rhombohedral InNi3IO8 (No. 166), start: HSE06 / spin-polarised G0W0@HSE06 / margin from the conduction edge up to the lowest empty d level by G0W0 from HSE06: 2.40 eV
monoclinic VZn4MgO6 (No. 12), start: HSE06 / spin-polarised G0W0@HSE06 / margin from the conduction edge up to the lowest empty d level by G0W0 from HSE06: 3.60 eV
spinel Fe2GeO4, start: HSE06 / spin-polarised G0W0@HSE06 / margin from the conduction edge up to the lowest empty d level by G0W0 from HSE06: 1.33 eV
orthorhombic MoInMgO4 (No. 74), start: HSE06 / spin-polarised G0W0@HSE06 / margin from the conduction edge up to the lowest empty d level by G0W0 from HSE06: 1.93 eV